Computed values

r²SCAN+rVV10 with PBEsol's Born charges and ε∞ predicts that anatase TiO2:Er (2 Er replacing Ti, 1 O vacancy, 8-formula-unit cell) (lowest arrangement found, stress-free, space group P1, the ideal anatase cell's axes a ≤ b, single domain at 0 K and fixed strain) (remark: this method missed its lab check; the anatase cell is probably only metastable; the anatase cell is partly reconstructed) has a smallest principal static dielectric constant εs,min of 14.8, a middle eigenvalue of the static dielectric tensor of 22.8 and a static dielectric constant εs (largest principal component) of 23.9.

PBEsol gives perovskite SrTiO3 with 2 La for Sr and 2 Ga for Ti in 8 formula units (one quasi-random cell, stress-free, space group Cm, pseudocubic axes a ≤ b ≤ c, single domain at 0 K and fixed strain) (remark: the same calculation in r2SCAN+rVV10 missed its lab check; a very soft mode makes the permittivity uncertain along one axis; functionals disagree over twofold along one direction; functionals disagree on whether it's polar; the cell is polar, so this may be a frozen ferroelectric's response; omits the quantum motion that keeps real SrTiO3 non-polar) a smallest principal static dielectric constant εs,min of 145, a middle eigenvalue of the static dielectric tensor of 321 and a static dielectric constant εs (largest principal component) of 392.

LDA gives rutile TiO2 with 1 Be for Ti and 2 F for O in 8 formula units (lowest arrangement found, stress-free, space group Cm, the ideal rutile cell's axes a ≤ b, single domain at 0 K and fixed strain) (remark: the same calculation in r2SCAN+rVV10 missed its lab check; the cell is polar, so this may be a frozen ferroelectric's response; undoped rutile TiO2 comes out much too soft) a smallest principal static dielectric constant εs,min of 63.2, a middle eigenvalue of the static dielectric tensor of 84.3 and a static dielectric constant εs (largest principal component) of 84.5.

LDA gives rutile TiO2 with 2 Al for Ti and 1 O vacancy in 8 formula units (lowest arrangement found, (110) film clamped to the lattice of MoO2, space group P1, the ideal rutile cell's axes a ≤ b, single domain at 0 K and fixed strain) (remark: the same calculation in r2SCAN+rVV10 missed its lab check; the cell is polar, so this may be a frozen ferroelectric's response; undoped rutile TiO2 comes out much too soft) a smallest principal static dielectric constant εs,min of 29.0, a middle eigenvalue of the static dielectric tensor of 55.7 and a static dielectric constant εs (largest principal component) of 62.5.

r²SCAN+rVV10 with PBEsol's Born charges and ε∞ gives anatase TiO2:Zr (1 Zr_Ti per 8 f.u.) ((101) film at +2% biaxial strain, space group P1, the ideal anatase cell's axes, single domain at 0 K and fixed strain) (remark: this method missed its lab check; the cell is polar, so this may be a frozen ferroelectric's response) a smallest principal static dielectric constant εs,min of 28.1, a middle eigenvalue of the static dielectric tensor of 61.9 and a static dielectric constant εs (largest principal component) of 93.2.

LDA predicts that a MgO/BeO superlattice (rock salt, (111) orientation) (2 and 1 cation planes in turn, stress-free, space group Pc, pseudocubic axes a ≤ b ≤ c, single domain at 0 K and fixed strain) (remark: not checked against measurements; the rock-salt cell is probably only metastable; the rock-salt cell is far from its ideal form; functionals give different space groups; r2SCAN+rVV10 misses the rise in permittivity seen in real (Be,Mg)O films) has a smallest principal static dielectric constant εs,min of 8.49, a middle eigenvalue of the static dielectric tensor of 9.25 and a static dielectric constant εs (largest principal component) of 9.84.

PBEsol predicts that TiO2 with a rutile-type crystal structure ((111) film at -0.5% biaxial strain, space group C2/m, the ideal rutile cell's axes a ≤ b, single domain at 0 K and fixed strain) (remark: the same calculation in r2SCAN+rVV10 missed its lab check; functionals disagree over twofold along one direction; its symmetry isn't settled; undoped rutile TiO2 comes out much too soft) has a smallest principal static dielectric constant εs,min of 263, a middle eigenvalue of the static dielectric tensor of 299 and a static dielectric constant εs (largest principal component) of 760.

r²SCAN+rVV10 with PBEsol's Born charges and ε∞ gives a (111)-oriented SrTiO3/SrZrO3 perovskite superlattice (1 and 1 cation planes in turn, stress-free, space group P21/c, pseudocubic axes a ≤ b ≤ c, single domain at 0 K and fixed strain) (remark: this method missed its lab check; omits the quantum motion that keeps real SrTiO3 non-polar) a smallest principal static dielectric constant εs,min of 58.7, a middle eigenvalue of the static dielectric tensor of 67.1 and a static dielectric constant εs (largest principal component) of 75.4.